## otherwise clean Si0.5Ge0.5(001)-(2×1) coherently strained to Si (−2.0% strain), reaction GeH2* → GeH* + H* (decomposition of an adsorbed fragment; the group's H moves to a surface Ge atom that is bonded to its site) bridging neighbouring atoms of two dimers in one row (Si and Si), 2.36 nm² simulation cell
r2SCAN+rVV10 results
remark: one random arrangement of the alloy
d(H–Ge) at the TS (bond formed): 1.75 angstrom
transition-state interatomic distance of the Ge–H bond broken in the reaction: 1.94 angstrom
lower bound on the imaginary frequency of the transition state: 385 1/cm